rhombohedral AgZnIn2 [R-3m, no. 166], +2.4% biaxial strain parallel to (0001), zero out-of-plane strain
functional: LDA
remark: doubtful
mean Fermi velocity: 9.446 10⁵ m/s

monoclinic NiTlTe [C2/m, no. 12], at the lattice parameters of NiTlSe
functional: OFR2
density of states within about 0.2 eV of the Fermi level: 0.355 states/eV per atom

Nb2Mo2AgCu3 [P4mm]
functional: PBEsol
volume: 14.9 Å³ per atom

wurtz-stannite AgCd2GaS4
functional: TASK
hole mass (harmonic mean over directions): 0.722 m_e

monoclinic Ba4Sr3MgSn4 [Pm, no. 6]
functional: PET-OMat-S (machine-learned potential)
volume: 39.8 Å³ per atom

monoclinic SBr3 [Cm, no. 8]
functional: rev-vdW-DF2
formation energy: -0.23 eV per atom

monoclinic Hg4S3Te [Pm, no. 6]
functional: Stillinger-Weber (force field)
lowest optical phonon at the zone centre (negative if imaginary): 45.36 cm⁻¹

tetragonal NbVPt6 [P4/mmm, no. 123]
functional: MACE-MPA-0 (machine-learned potential)
lowest optical phonon at the zone centre (negative if imaginary): 81.61 cm⁻¹